First-principles data

| crystal | case | functional | remark | result |
|---|---|---|---|---|
| amorphous oxide with a metal composition of In:Ga:Zn = 3:2:1 | In atom (bonded to 6 O at 2.07 to 2.62 Å), melt-quench model no. 3, without defects | r2SCAN | such values missed their lab check, which had only other elements; a learned potential made the glass | QCC C_Q for In-115 208 MHz; quadrupolar asymmetry 0.55 |
| In-Zn-O in the amorphous phase (In:Zn at. ratio 5:1) | In atom (with a share of the trapped electrons; neighbours O at 2.09, 2.11, 2.16 and 2.19 Å; nearest metal Zn at 2.98 Å; 2.12 Å from the defect) at an O vacancy (charge 0; the missing O was bonded to 3 In and 1 Zn; nearest metals In at 2.1 Å, Zn at 2.1 Å, In at 2.1 Å, In at 2.4 Å and In at 3.8 Å) | HSE06 on r2SCAN geometries | such values missed their lab check, which had only other elements; a learned potential made the glass; it may ionize in a larger cell | QCC C_Q for In-115 158 MHz; quadrupolar asymmetry 0.73 |
| In-Zn-O in the amorphous phase (In:Zn at. ratio 2:1) | In atom (bonded to 6 O; 3.34 Å from the defect) at an O vacancy (charge 0; the missing O was bonded to 4 In; nearest metals In at 2.0 Å, In at 2.0 Å, In at 2.5 Å, In at 2.6 Å and In at 3.3 Å) | HSE06 on r2SCAN geometries | such values missed their lab check, which had only other elements; a learned potential made the glass; it may ionize in a larger cell; includes a lasting rearrangement of the glass | QCC C_Q for In-115 212 MHz |
| In-Zn-O in the amorphous phase (In:Zn at. ratio 1:1) | In atom (bonded to 6 O; 2.87 Å from the defect) at interstitial H (charge -1; as a hydroxyl; nearest metals In at 2.6 Å, Zn at 2.6 Å, In at 2.6 Å, In at 2.9 Å and Zn at 2.9 Å) | HSE06 on r2SCAN geometries | such values missed their lab check, which had only other elements; a learned potential made the glass; metals trap two of the electrons, and in HSE06 such forms are almost never as stable as charge +1; includes a lasting rearrangement of the glass | QCC C_Q for In-115 -218 MHz |
| amorphous In-Ga oxide (In:Ga = 2:1) | In atom (bonded to 6 O; 3.22 Å from the defect) at an O vacancy holding two H (charge +2; as one H on metal and a hydroxyl; the missing O was bonded to 2 In and 2 Ga; nearest metals Ga at 1.9 Å, In at 2.2 Å, In at 2.3 Å, Ga at 3.3 Å and Ga at 3.5 Å) | r2SCAN | such values missed their lab check, which had only other elements; a learned potential made the glass | QCC C_Q for In-115 318 MHz; quadrupolar asymmetry 0.42 |
| amorphous oxide with a metal composition of In:Ga:Zn = 2:3:1 | In atom (bonded to 5 O at 2.03 to 2.24 Å), melt-quench model no. 4, without defects | r2SCAN | such values missed their lab check, which had only other elements; a learned potential made the glass; the sign means little, as η is near 1 | QCC C_Q for In-115 -310 MHz; quadrupolar asymmetry 0.93 |